| Formula | System | Functional | Remark | Log10 of the uptake rate on Ru(0001) over that on SiOCH (150 °C) | Log10 of the uptake rate on Ru(0001) over that on SiOCH (250 °C) | Log10 of the uptake rate on Ru(0001) over that on SiOCH (350 °C) |
|---|---|---|---|---|---|---|
| clean Ru(0001) vs. methylated amorphous SiO<sub>2</sub> as a proxy for SiOCH, with Si-CH<sub>3</sub> and OH densities of 2.8 and 1.4 nm⁻² | initial uptake of bis(cyclopentadienyl)ruthenium after the inhibitor acetic acid (100 Pa; a layer with a one-molecule gap in each cell wherever it stays, which leaves SiOCH with none), precursor at 10 Pa | transition-state theory on optB88-vdW//r2SCAN+rVV10 (no better than guessing on published processes) | r2SCAN+rVV10 missed its lab check on sticking probabilities; first steps on ideal surfaces, not a film's selectivity; one patch of a glass that a learned potential made; the slab may have a lower form; this approach missed its lab check on selectivity; uptake on Ru(0001) is rough; uptake on SiOCH may be too low | -13.1 | -11.5 | -10.2 |